Simulation summary

At the r2SCAN+rVV10 level, TlGaGeTe₃ [Cmcm] shows an interband absorption onset energy of 0.64 eV, an αs (opaque sample) of 52 %, a daylight transmittance of a 10 nm film of 18 %, an energy width ΔE of the hyperbolic window of 0.00 eV and an avg. Im ε_inter for λ from 800 to 2500 nm of 3.7. According to r²SCAN, MgCuGe (magnesium copper germanide) [P4/nmm] has a reflection dip wavelength λ_dip of 530 nm and a dip reflectance of 21 %. According to r²SCAN, YPt₃Ga₄ intermetallic [P4/mmm] has an interband ε2 at 3 eV of 8.7 and an interband ε2 at 5 eV of 6.2. According to r²SCAN, Cu₂CdGeSe₂S₂ [C2] has an energy separation ΔE to the next valence band of 0.01 eV. At the r²SCAN level, Mg2Ni2Ga [C2/c] shows an abs(CQ) for Ni of 13.7 MHz, a Ni NQR frequency ν_NQR (highest line) of 6.91 MHz, an EFG tensor eigenvalue Vzz for Ga of -9.51 ×10²¹ V/m², a η of the EFG at Ga of 0.40, an abs(CQ) for Ga of 39.3 MHz and a Ga NQR frequency ν_NQR (highest line) of 20.2 MHz. According to r²SCAN, VPd₆Cu₅ intermetallic [Cmmm] has a slope of ln(magnetic moment) vs. ln(volume) of 2.58 and a modulus of hydrostatic compression of 171 GPa. According to r2SCAN+rVV10, Dy₅C₂Br₉ [P2₁/c] has an average QTAIM atomic volume of Dy of 16.0 Å³, an average QTAIM atomic volume of C of 14.8 Å³ and an average QTAIM atomic volume of Br of 37.1 Å³. At the r²SCAN level, Zr₂BBi [P6₃/mmc] shows an interband ε2 at 0.5 eV of 28, an interband ε2 at 0.75 eV of 26, an interband ε2 at 1 eV of 25, an interband ε2 at 1.25 eV of 26, an interband ε2 at 1.5 eV of 29 and an interband ε2 at 2 eV of 20. According to r²SCAN, Zn₃GaAlSe₆ (zinc gallium aluminum selenide) [R3] has an average QTAIM atomic volume of Zn of 14.6 Å³, an average QTAIM atomic volume of Ga of 14.5 Å³, an average QTAIM atomic volume of Al of 6.5 Å³ and an average QTAIM atomic volume of Se of 33.1 Å³. At the r²SCAN level, Ba₃La₂Ti₂Nb₂O₁₅ [P3̄m1] shows a closest Nb–O contact distance of 1.87 angstrom, a closest Ti–O contact distance of 1.95 angstrom, a closest La–O contact distance of 2.52 angstrom and a closest Ba–O contact distance of 2.78 angstrom. At the r²SCAN level, Mg2AgGa2 [P4/mbm] shows a real permittivity ε′ at 633 nm of -14 and an imaginary part of the dielectric function at 633 nm of 32. According to r2SCAN+rVV10, Tl₅Te₂I [I4/mcm] has a closest Tl–Te contact distance of 3.22 angstrom and a closest Tl–I contact distance of 3.35 angstrom.